First-principles data

Task: estimate the r²SCAN result for tetragonal CoTa2Ti2 (space group I4/mmm, no. 139).
Answer: shortest Ti–Co bond length 2.65 Å and shortest Ti–Ta bond length 2.82 Å

Task: estimate the r²SCAN+rVV10 shifted to the HSE06 gap result for monoclinic CeI2Se2 (space group C2/m, no. 12).
Answer: refractive index along the b axis at 589 nm 2.26, index of refraction at 589 nm for light polarized 33° from the c-axis 2.76 and index of refraction at 12° to the a-axis for a wavelength of 589 nm 3.29

Q: What does r²SCAN give for tetragonal CoMnP2Y (space group I-4m2, no. 119)?
A: The optical reflectivity R at 450 nm is 38 %, the optical reflectivity R at 550 nm is 46 %, the optical reflectivity R at 633 nm is 48 % and the optical reflectivity R at 650 nm is 48 %.

Q: What does r²SCAN+rVV10 give for orthorhombic Ac2STe2 (space group Cmc2_1, no. 36)?
A: The heat of formation is -2.1 eV atom⁻¹.

Task: estimate the r²SCAN result for tetragonal H10K4Mg3 (space group I4/mmm, no. 139).
Answer: bulk elastic modulus 30 GPa

Task: estimate the r²SCAN result for triclinic LiO9P3Pb (space group P-1, no. 2).
Answer: effective hole mass at 12 degrees from the direction perpendicular to the a–c plane 1.6 mₑ, valence-band hole effective mass at an angle of 6° to the reciprocal axis a* 3.0 mₑ and hole eff. mass (10° from c) 11 mₑ

Q: What does r²SCAN+rVV10 give for monoclinic NiS2Se4Ta2 (space group C2/m, no. 12)?
A: The number of 3d electrons per nickel atom in filled states is 8.7, the occupied Ni 3d band center relative to the Fermi level is -2.09 eV, the number of 5d electrons per tantalum atom in filled states is 3.8, the number of 4p electrons per selenium atom in filled states is 4.3, the occupied Se 4p band center relative to the Fermi level is -3.28 eV and the number of 3p electrons per sulfur atom in filled states is 4.4.

Q: What does r²SCAN+rVV10 give for monoclinic C11H10ClNO3 (space group P2_1, no. 4)?
A: The DOS effective mass m_d* of the conduction band is 6.2 mₑ, the N_c at room temperature is 3.8e+20 cm⁻³, the energy separation to the next conduction band is 0.00 eV, the m_h* is 43 mₑ, the DOS effective mass m*_DOS (holes) is 19 mₑ and the valence band effective density of states N_v at room temperature is 2.1e+21 cm⁻³.